an adlayer of RhCp on Si-terminated MnP-type RhSi(011) (axes b < a < c), 1.58 nm² cell | rev-vdW-DF2 (remark: not checked against measurements; the surface itself rearranges) | adlayer formation energy per adsorbate at 4.4/nm², with bulk Rh, gaseous CH4 and gaseous H2 as reference states: 5.16 eV